DFT results

We ran r2SCAN on a Ga atom (bonded to 4 O; 3.66 Å from the defect) at an O vacancy (charge +2; the missing O was bonded to 1 In, 1 Ga and 2 Zn; nearest metals In at 2.4 Å, Zn at 2.5 Å, Zn at 2.8 Å, Ga at 3.0 Å and Ga at 3.3 Å) in In-Ga-Zn oxide (amorphous, 1:3:2 metal atomic ratio) (remark: such values missed their lab check; a learned potential made the glass) and found that its ⁷¹Ga quadrupole coupling C_Q (eQV_zz/h) is 18.7 MHz and its asymmetry parameter η of the electric field gradient tensor is 0.87. When SiClF2(ads) → SiF2(ads) + Cl(ads) on Si-terminated RhSi(011) (MnP type, axes b < a < c) is calculated with RPBE//rev-vdW-DF2 (remark: not checked against measurements), the ΔE_rxn (species adsorbed separately) is -0.52 eV. When LaAlO3 (perovskite) (coherently strained (001) film, biaxial ε_∥ = -1%, I4/mcm symmetry, referred to pseudocubic axes with b ≥ a) is calculated with PBEsol on r2SCAN+rVV10 geometries (remark: not checked against measurements), the mean Born dynamical charge of oxygen in the a direction is -2.43 e, the average Born effective charge of O along the b axis is -2.43 e and the average Born effective charge of O along the c axis is -2.50 e. We ran LAK + Boltzmann transport with a constant mean free path on PdAl2 (space group No. 225) (relaxed using the r2SCAN functional) (remark: the same calculation in r2SCAN missed its lab check) and found that its apparent carrier conc. n_Hall at 295 K (from magnitude of avg. R_H) is 11.5 ×10²² cm⁻³ and its Hall mobility per nm of mean free path at 295 K is 0.690 cm²/Vs. When the reaction Cu(acac)2* → Cu(acac)* + acac* on Al-terminated θ-CuAl2(001) precovered with 15.9 Al per nm² (1.83 nm² cell, acac: acetylacetonate) is calculated with harmonic transition-state theory on optB88-vdW//rev-vdW-DF2 (remark: the same calculation in rev-vdW-DF2 missed its lab check on clean surfaces' barriers; the saddle is mainly another motion than the bond's breaking; may be too fast, as any rise to the separated fragments isn't counted), the log10 of the reaction probability per gas-surface collision at 300 °C is 0.0. When Pca2₁ HfO2 with Lu on 12.5% and Nb on 12.5% of the cation sites (all stresses relaxed to zero, one SQS model Hf24Lu4Nb4O64, homogeneous (not domain-wall) switching with polar and spacer layers swapped) is calculated with HSE06 on r2SCAN+rVV10 geometries (remark: another path to the same state is lower), the calculated bandgap (at the transition state) is 5.03 eV. When the band of the antisymmetric N-H stretch of weakly hydrogen-bonded NH2 bonded to Si (2 modes per cell) at the reacting site before the step N-H* + SiMe3Cl → N-SiMe3* + HCl on β-Si3N4(0001) with NH2 and NH coverages of 6.0 and 6.0 nm⁻² (cell area 1.5 nm²) is calculated with rev-vdW-DF2 (remark: not checked against measurements), the IR intensity per cell from the dynamic dipole normal to the surface is 7.2 km/mol. We ran ωB97M-V/SMD//B3LYP-D4 on aqueous-phase scission of the silicon–oxygen bond in SiF3-OSi(OH)3 (a molecular model for SiO2) by the H2F3⁻ ion (1 M etchant, 3 more waters treated explicitly, associative channel) (remark: this method missed its lab check; in ωB97M-V/SMD it lies below a neighboring minimum, so is no barrier from that side) and found that its free energy of the H-transfer transition state TS3 relative to the isolated reactants at 25 °C is -30.3 kJ/mol. When a nitrogen interstitial in IGZO (space group No. 10) (Ga and Zn ordered in rows, charge +2, C1 symmetry, local vibrational mode: the 3rd highest of 3 found about its light atoms, mostly of atoms other than the defect's N) is calculated with r2SCAN (remark: its lab check passed, but had no case like this; further local modes may be missing), the Δω_harm (¹⁴N → ¹⁵N at the defect N) is -1.1 cm⁻¹. When a Zn atom (with a share of the trapped electrons; neighbours O at 1.98, 1.98 and 2.01 Å; nearest metal In at 2.62 Å; 5.42 Å from the defect) at interstitial H (charge -1; as a hydroxyl; nearest metals In at 2.6 Å, In at 2.8 Å, In at 2.9 Å, Ga at 3.0 Å and In at 3.1 Å) in In-Ga-Zn oxide (amorphous, 2:2:1 metal atomic ratio) is calculated with LAK on r2SCAN geometries (remark: such values missed their lab check; a learned potential made the glass; the structure isn't a minimum in HSE06; metals trap two of the electrons, and in HSE06 such forms are almost never as stable as charge +1; includes a lasting rearrangement of the glass), the ⁶⁷Zn NMR quadrupolar coupling parameter C_Q is 7.4 MHz and the asymmetry parameter η of the electric field gradient tensor is 0.78. When chain-C6 adsorbed on Si-terminated PtSi(011) (axes b < a < c) (chain-C6: a chain of bare carbon atoms) is calculated with rev-vdW-DF2, the nearest-neighbour C_ads–Si_surf distance is 1.80 angstrom and the maximum C-C bond length within the adsorbate is 1.33 angstrom. When the reaction Hf-O + H2 → Hf-H + H-O of one molecule with one Hf-O bond in amorphous HfSiO4 (at one 2.1 Å bond picked for a low transition state, with the attacked Hf bonded to 5 O, and the leaving O to 3 Hf at angles of 97° and 108° to the bond, in the product) is calculated with r2SCAN+rVV10 (remark: a learned potential made the glass; the attacked bond doesn't fully break), the leaving-group distance d(Hf–O_lg) at the attacked Hf is 2.37 angstrom, the distance between the attacked Hf and the attacking H of the molecule is 1.86 angstrom, the interatomic distance between the reacting molecule's attacking H and the migrating H is 2.11 angstrom and the d(O_leaving–H_transferred) is 0.97 angstrom. We ran transition-state theory on ωB97M-V//r2SCAN+rVV10 on (dimethylamino)trimethylsilane adsorbed on GaN(0001) with every outermost Ga atom capped, 75% by OH and 25% by H2O (1.05 nm² supercell, gas pressure 10 Pa) (remark: not checked against measurements; the polar slab has an unscreened field; the slab has a lower form) and found that its log10 of the equilibrium fractional coverage of the molecular (non-dissociated) precursor state at 250 °C, ignoring its reactions is -8.2. When a Si atom (bonded to 1 F at 1.58 Å, 1 O at 1.61 Å and 2 N at 1.72 to 1.76 Å; bonded to the added F; 1.8 Å into the amorphous Si4O5N2 from the interface) at a Si dangling bond (backed by two N and one O) with added F (charge 0; 2.4 Å into the amorphous Si4O5N2 from the interface) in a stack of Si4O5N2 film on the Si(001) substrate is calculated with r2SCAN ΔSCF on HSE06 geometries (remark: atoms' shifts narrowly missed their lab check; one small model of the interface; the frozen core made Si's shifts 12% too large in test molecules; includes this model's interface dipole), the Si 2p binding energy shift with respect to the average in the interior of defect-free silicon is 3.66 eV. When YMgIn (space group No. 189) (relaxed using the r2SCAN functional) is calculated with LAK, the mean Fermi velocity v_F is 4.92 ×10⁵ m/s. We ran ωB97M(2)//PBE0-D3(BJ) on the gas-phase reaction PMe2(NEtMe) → PMe2 + NEtMe (remark: not checked against measurements) and found that its reaction enthalpy for bond cleavage at 298 K is 297.8 kJ/mol. We ran HSE06-D3(BJ)//r2SCAN+rVV10 on the reaction SiH3Cl(g) → SiH3* + Cl* (dissociative adsorption; SiH3 goes to the Si rest atom and Cl to the Si adatom) at an adatom and the nearest rest atom (bare Si and bare Si) on clean Si(111)-2×2 with adatoms (1.54 nm² supercell) (remark: not checked against measurements) and found that its energy change on reactant adsorption (adsorbed minus separated) is -0.48 eV and its E_rxn of the product vs. separated reactants is -2.35 eV. When W ad-cluster of 2 atoms on Cu(111) (lowest-energy structure found, unreacted with the surface) is calculated with r2SCAN+rVV10 (remark: this method missed its lab check), the binding energy per atom relative to isolated adatoms (positive = bound) is 1.47 eV, the energy required to detach a single atom from the cluster onto the bare surface as an isolated adatom is 2.94 eV, the formation energy per atom relative to the bulk metal is 3.74 eV and the binding energy per atom relative to free atoms (positive = bound) is 4.61 eV. When a Ga atom (neighbours O at 1.77, 1.86 and 1.92 Å; H at 1.56 Å; nearest metal Ga at 2.94 Å; 1.56 Å from the defect) at an O vacancy holding two H (charge 0; as two H on metals; the missing O was bonded to 4 Ga; nearest metals Ga at 1.8 Å, Ga at 2.1 Å, Ga at 2.2 Å, Ga at 2.3 Å and Ga at 3.2 Å) in amorphous Ga2O3 is calculated with r2SCAN ΔSCF (remark: not checked against measurements; a learned potential made the glass), the ΔBE(Ga 2p) relative to the Ga mean in the defect-free film is -0.12 eV. We ran PBEsol on Te-doped polar orthorhombic Hf0.5Zr0.5O2 (Pca2₁) with Te on 6.25% of cation sites (fully relaxed, one Hf15Zr15Te2O64 SQS, uniform switching through the tetragonal P4_2/nmc structure) (remark: not checked against measurements) and found that its switching barrier E_b is 71.8 meV per formula unit, its total energy change on polarization reversal with the dopant configuration frozen is 2.5 meV per formula unit and its half of the polarisation reversal 2P_s along the c-axis is 50.6 μC/cm². When the gas-phase dissociative ionization e⁻ + Mo(CO)3(CNMe) → Mo(CO)3 + CNMe⁺ + 2 e⁻ (CNMe: methyl isocyanide) is calculated with B2GP-PLYP-D3(BJ)//ωB97X-D3(BJ) (remark: not checked against measurements), the minimum energy thermochemically required for the reaction at 0 K is 13.15 eV. We ran HISS on a near-interface dangling-bond defect on a Si atom bonded to three other Si atoms, in Al-doped HfO2/SiO2 on (001) silicon (in the silicon layer, 0.7 Å away from interface 4 with SiO2, bottom (001) face) (remark: one site in one model; shallow levels aren't counted) and found that its energetically favored charge state with E_F at the VBM of silicon is 1 e and its stable charge state at the Si CBM is -1 e. When the cubic stacking inclusion, four layers thick, on (0001) in cadmium sulfide (space group No. 186) (both interfaces combined) is calculated with HSE06 on r2SCAN geometries, the −eΔφ across the fault, going toward the cation face (φ = electrostatic potential) is -0.164 eV. When iridium (space group No. 225) (under uniaxial tension along [210], all other stress components relaxed) is calculated with r2SCAN (remark: not checked against measurements; in r2SCAN an instability sets in before the peak), the engineering tensile strain at peak stress is 10 %.